Simulation summary

1. SiO2(101) (α-cristobalite, 4.9 single silanols/nm²), reaction Al-O-H* + GaMe3 → Al-O-GaMe2* + CH4 (next cycle's ligand exchange; following O-H* + AlMe3 → O-AlMe2* + CH4 and then O-AlMe2* + H2O → O-AlMe(OH)* + CH4 and then O-AlMe(OH)* + H2O → O-Al(OH)2* + CH4; the grafted Al is bonded to one O and one OH of the surface), 1.63 nm² surface cell: r²SCAN+rVV10 (remark: the reference surface relaxed to a lower form; the starting fragment isn't quite the equation's; charges from the smooth valence density) Bader charge Q_B (reacting Ga, TS) 1.39 e, Bader charge Q_B (reacting C, TS) -0.46 e
2. clean GaAs(110) surface, etch step *GaBr + Br2(g) → *GaBr-Br + Br (on 1 As), where Br is shared with Ga (Br2 splitting its Br-Br bond; once the site has reacted with 1 Br2), 1.35 nm² supercell: r²SCAN+rVV10 (remark: the molecule first splits at other atoms; the saddle covers only a later part of the step; charges from the smooth valence density) net atomic charge of the reacting Ga in the TS from Bader analysis 0.98 e, net atomic charge of the reacting As in the TS from Bader analysis -0.18 e